First-principles data

| crystal | space group | case | theory | result |
|---|---|---|---|---|
| L10 NiCu | P4/mmm, no. 123 | - | DFT (PBEsol) | density ρ 9.447 g cm⁻³; mean nearest-neighbour (NN) spacing 2.461 Å; a 2.461 Å; length of lattice vector c 3.549 Å; average Ni-site bond length (12 nearest neighbors) 2.477 Å |
| B2NP | P-4m2 | +1% uniaxial strain along [001], other dimensions held | GW (G0W0@PBEsol) | computed VBM–CBM gap 1.38 eV |
| IrAg | P-6m2 | - | PET-OMat-S (machine-learned potential) | formation energy per atom 0.36 eV per atom |
| purple gold (AuAl₂) | - | +1% (001) biaxial strain | WC | density of states within about 0.2 eV of the Fermi energy 0.304 states/eV per atom; average band velocity magnitude at E_F 10.76 10⁵ m/s |